| crystal | symmetry | case | method | calculated band-gap energy [eV] |
|---|---|---|---|---|
| AuCuAl2O4 | P-6m2 | - | LAK | 1.51 |
| Ga2AgLiS4 | I-42m | -1.2% equibiaxial strain in (001) | DFT (PBE) | 1.62 |
| CdSrPF | P4/nmm | lattice parameters set to BaCdPF values | B3LYP | 2.05 |
| NiRb2O2 | I4/mmm | - | DFT (PBE) | 1.11 |